Simulation summary

IrO2 in P4_2/mnm, N trapped at a vacancy of Ir
functional: PBEsol on rescaled r²SCAN geometries
remark: not checked against measurements
log10 of the vacancy-to-host-atom ratio at which half of the nitrogen is trapped at 100 °C: -35.8
log10 of the vacancy-to-host-atom ratio at which half of the nitrogen is trapped at 400 °C: -19.9
log10 of the vacancy-to-host-atom ratio at which half of the nitrogen is trapped at 800 °C: -12.5